Computed values

MACE-MPA-0 (machine-learned potential) run on Cs₂Rb₂K₄PdPt₃Te₈ (P1) finished: polycrystalline shear wave velocity = 1.153 km s⁻¹, elastic Debye temperature θD = 116.6 K
MS2 run on CdAs₂ (I4₁22), Ru dopant on a Cd site, 1 out of 8 (remark: doubtful: it includes the strain energy of another functional's geometry) finished: ΔE_sub = 2.06 eV
r2SCAN+SOC run on NbPt₉Zn₂ (P4/mmm), Al dopant on a Zn site, 1 out of 4 (remark: doubtful: it includes the strain energy of another functional's geometry) finished: ΔE_sub = -1.38 eV
SevenNet-l3i5 (machine-learned potential) run on Ca2La2AlGaS8 (Pm) finished: ω_max(Γ) of the simulation cell = 467.5 cm^-1
TASK run on CaLaAgTe3 (P21/m), (010) surface, 10.8 Å film finished: ionization potential (IP) = 4.80 eV
DFT-r2SCAN run on SrLaAgSTe₂ (010) surface (Cmcm), 7.2-Å-thick slab finished: electron affinity = 2.69 eV
DFT (LDA) run on β-Ag₂CdI₄ (101) surface (I4̄2m), 5.7-Å-thick slab finished: ionization potential (IP) = 6.22 eV
r2SCAN+D3(BJ) run on YAsS₄ (P1̄) finished: average electron effective mass = 0.76 m_0
DFT (LDA) run on Mn₂CoAl₃ (P4/mmm), Sn dopant on an Al site (12-fold site), 1 out of 12 finished: near-Fermi-level density of states (DOS, window half-width ≈ 0.4 eV) = 0.516 states/eV per atom, electron spin polarization in an energy window around EF = -29.13 %, net spin magnetic moment per cell = 18.66 μ_B, maximum site-projected spin moment = 2.508 μ_B
DFT-r2SCAN run on CsRb2LaF6 (C2/m), (010) surface, 14.0 Å film finished: ionization potential (IP) = 7.14 eV
DFT-PBEsol run on MgNbRuAl (F4̄3m) (remark: doubtful) finished: harmonic average of the effective mass of holes over crystal directions = 0.353 m_0
DFT-HSE06 run on HfZr₅Au₂N₂ (I4/mmm) finished: atomic volume = 17.3 Å³ per atom